Calculated properties

Crystal, Case, Theory, Remark, Lower bound on log10(r_uptake on W(110) / r_uptake on Si₃N₄) at 400 °C, Upper end of the range of log10(rate on W(110) / rate on Si₃N₄) for uptake at 400 °C
bare W(110) versus amorphous Si₃N₄ with 4.3 NH₂ and 4.3 NH per nm², "initial uptake of MoCl5 after the inhibitor pyrrole (100 Pa; a full layer wherever it stays), precursor at 10 Pa", transition-state theory on optB88-vdW//r2SCAN+rVV10 (no better than guessing on published processes), "r2SCAN+rVV10 missed its lab check on sticking probabilities; first steps on ideal surfaces, not a film's selectivity; one patch of a glass that a learned potential made; the limits are for a further step that takes 1 s or no time; the slab has a lower form; this approach missed its lab check on selectivity; uptake on Si3N4 is rough; uptake on W(110) is rough", -1.3, 0.0